Simulation summary

formula  system  method  remark  result
oxygen-assisted abstraction RuCl₂(CO)₃* + O* → RuCl₂(CO)₂* + CO₂* on Ru(0001) precovered with 10.1 O per nm²  cell cross-section 1.59 nm^2  harmonic transition-state theory on r2SCAN+rVV10//rev-vdW-DF2  the same calculation in rev-vdW-DF2 missed its lab check on clean surfaces' barriers; the barrier may be too high, as the path starts above the reactants' lowest state; the barrier may be too low, as DFT didn't follow the whole path; a lower path may have been missed; DFT didn't follow the whole path; may be too fast, as any rise to the separated fragments isn't counted  log10 k_fwd (s⁻¹ per site, unit coverages) at 200 °C -9.3; log10 k_fwd (s⁻¹ per site, unit coverages) at 300 °C -5.4; log10 k_fwd (s⁻¹ per site, unit coverages) at 400 °C -2.6
elementary step CHCCHCCH* + * → CHCCHCC* + H* on Ir(100)  -  harmonic transition-state theory on RPBE//rev-vdW-DF2  -  200 °C forward rate constant, log10(k/s⁻¹) 3.6; 300 °C forward rate constant, log10(k/s⁻¹) 5.3; 400 °C forward rate constant, log10(k/s⁻¹) 6.5; log10 kb (s⁻¹ per site, unit coverages) at 300 °C 6.8
dissociation of adsorbed MoO₂I₂ into adsorbed MoOI₂ and O on Si-precovered Mo(321) (5.4 Si atoms per nm²)  cell cross-section 1.11 nm^2  harmonic transition-state theory on r2SCAN+rVV10//rev-vdW-DF2  the same calculation in rev-vdW-DF2 missed its lab check on clean surfaces' barriers; it may split as it lands; may be too fast, as any rise to the separated fragments isn't counted  200 °C forward rate constant, log10(k/s⁻¹) 8.6; 300 °C forward rate constant, log10(k/s⁻¹) 9.3; 400 °C forward rate constant, log10(k/s⁻¹) 9.8
dissociation of adsorbed RhF₆ into adsorbed RhF₅ and F on Zn-precovered Rh(111) (15.9 Zn atoms per nm²)  cell cross-section 1.01 nm^2  harmonic transition-state theory on r2SCAN+rVV10//rev-vdW-DF2  the same calculation in rev-vdW-DF2 missed its lab check on clean surfaces' barriers; it may split as it lands; the slab's lower magnetic state isn't used; may be too fast, as any rise to the separated fragments isn't counted; further bonds break past the saddle  200 °C forward rate constant, log10(k/s⁻¹) 11.4; 300 °C forward rate constant, log10(k/s⁻¹) 11.8; 400 °C forward rate constant, log10(k/s⁻¹) 12.0